Simulation summary

At the r2SCAN meta-GGA level, a neutral vacant N site in rhombohedral LaHfN2 (space group R-3m, rhombohedral) (nitrogen-rich environment) shows a ΔE_f of 3.8 eV.

According to r2SCAN+U, a neutral vacant vanadium site in orthorhombic V2O3 (space group Ibca, orthorhombic) (vanadium-rich environment) has a ΔE_f of 4.1 eV.